* Sc₃Os₂Au in P4/mmm: SCAN+rVV10 density of states N(E) averaged over approximately EF ± 0.4 eV 0.423 states/eV per atom
* HfZrTi₂Ta₄Ge₄ in Amm2, external pressure of 16 GPa: r²SCAN+SOC density of states N(E) averaged over approximately EF ± 0.4 eV 0.481 states/eV per atom